Calculated properties

Compound; Space group; Method; Theoretical energy gap [eV]
magnesium cyanamide (MgCN2); Pnma; LDA; 4.39
WMoS3Te; Pm; rev-vdW-DF2; 0.55